Computed values

Crystal	Method	Remark	Harmonic free energy of adsorption at 10 Pa (200 °C) [eV]	Harmonic free energy of adsorption at 10 Pa (300 °C) [eV]	Harmonic free energy of adsorption at 10 Pa (400 °C) [eV]
CH3I adsorbed on Al-terminated NiAl(100)	r²SCAN+rVV10//rev-vdW-DF2	the same calculation in rev-vdW-DF2 missed its lab check on binding energies	0.34	0.55	0.76